| Crystal | Symmetry | Case | Theory | Density of states within about 0.4 eV of the Fermi level [states/eV per atom] |
|---|---|---|---|---|
| Co3Pd2CuSe8 | R3m | neutral Cu-on-Pd antisite (4-fold site), calculated in a cell of 28 atoms | r2SCAN | 0.354 |
| cubic potassium hexabromoiridate(IV) | - | neutral interstitial K, calculated in a cell of 36 atoms | LDA | 0.683 |